Calculated properties

Task: estimate the r²SCAN result for MoCuSrKO6 [#216].
Answer: ρ 5.38 g/cm³ and E_coh per atom 4.91 eV/atom

Q: What does PBE give for the Ca-Mg-In compound CaMgIn [#62]?
A: The ρ is 3.56 g/cm³, the E_coh per atom is 2.24 eV/atom and the N(EF) is 0.58 per eV per atom.

Q: What does PBE give for Ca2AsH [#164]?
A: The ρ is 2.54 g/cm³, the decomposition energy ΔEd (compound minus competing phases) is 321 meV per atom and the E_coh per atom is 2.91 eV/atom.

Q: What does r2SCAN+rVV10 give for TcVBr2Cl4 [#5]?
A: The ρ is 3.93 g/cm³, the decomposition energy ΔEd (compound minus competing phases) is -5 meV per atom and the E_coh per atom is 3.68 eV/atom.